Formula, Symmetry, Case, Functional, Remark, IP [eV]
(110) Mg2NF surface, "I41/amd, tetragonal", 7.4 Å film, DFT-HSE06, -, 4.76
KCs4H5, -, "(11-20) slab, about 9 Å thick (on the ordered crystal's own axes), with Li for the outermost Cs", DFT-HSE06, -, 4.62
(11-20) Sn2PbSe2Te surface, "P3m1, trigonal", 4.3 Å film, MS-B86bl, -, 4.66
(010) ZnMg2O3 surface, "Cmmm, orthorhombic", 6.4 Å film, DFT-PBEsol, -, 4.47
(100) Ga2CaSiN4 surface, "I-42m, tetragonal", 7.4 Å film, DFT-PBEsol, -, 5.35
HBiSe2O6, Cc, "sheet, 1 layer", SCAN+rVV10, doubtful, 6.48
antifluorite Mg2Ge, Fm-3m, "(110) surface, 11.2 Å film", rSCAN, -, 4.12
(010) FeTlBr3 surface, "Pnma, orthorhombic", 3.8 Å film, DFT-r2SCAN, -, 4.97
(010) SnAuSbTe3 surface, "P21/m, monoclinic", 6.4 Å film, DFT-r2SCAN, -, 4.88
CdHg2SeTe2, Imm2, "(100) surface, 4.5 Å film", HISS+SOC, -, 5.78
(100) Ag2GeS3 surface, "Imm2, orthorhombic", 7.6 Å film, DFT-HSE06, -, 6.36
AcFI2, -, "Br substituting for I in a sheet, 1 in 18", HISS, -, 7.79
(0001) rhombohedral NdOF surface, -, 6.5 Å film, DFT-r2SCAN, -, 5.18
(11-20) YFrO2 surface, "P63/mmc, hexagonal", 7.1 Å film, DFT-r2SCAN, -, 3.09
VNICl3, -, nanosheet, DFT-PBEsol, -, 6.54
Cu2MoSe4, P-42m, "sheet, 1 layer", DFT (LDA), -, 5.44
(010) InZnGeAs3 surface, "Cm, monoclinic", 6.1 Å film, DFT-HSE06, -, 5.31
(11-20) BiCdCsBr6 surface, "P312, trigonal", 3.6 Å film, DFT-r2SCAN, -, 6.74
(110) ULi4O5 surface, "I4/m, tetragonal", 18.9 Å film, DFT-PBEsol, -, 5.45
PbSbO2I, -, "(110) slab, about 11 Å thick (on the ordered crystal's own axes), with Br for the outermost I", DFT-PBEsol, -, 5.86
(010) Al2Ga2NP3 surface, "Cm, monoclinic", 3.7 Å film, r2SCAN+SOC, -, 6.11
ZrTiS4, P2/m, "sheet, 2 layers", DFT-r2SCAN, -, 6.39
ZnPSeS2, C2/m, "sheet, 1 layer", r2SCAN+D4, -, 6.10
In2S3, Pbam, "sheet, 1 layer", r2SCAN+D3(BJ)-ATM, -, 6.75
(110) AuO surface, "I41/a, tetragonal", 7.2 Å film, MS0, -, 6.11
(11-20) GaAgTe2 surface, "R3m, rhombohedral", 6.7 Å film, HISS+SOC, -, 5.72
(100) CdMgSSe surface, "Pmn21, orthorhombic", 8.3 Å film, r2SCAN+rVV10, -, 6.38
TlPO3, P21/c, "(001) surface, 12.1 Å film", r2SCAN+rVV10, -, 6.90
(001) Ca2GeS4 surface, "Fddd, orthorhombic", 3.8 Å film, DFT-HSE06, -, 6.59
(100) InAgS2 surface, "Pna21, orthorhombic", 3.5 Å film, DFT-HSE06, -, 6.37
Al5NP3As, Imm2, "(100) surface, 5.6 Å film", rMS-RPBEl, -, 4.95
(110) Ca3BaGe2 surface, "Pmc21, orthorhombic", 4.3 Å film, HSE12+SOC, -, 2.18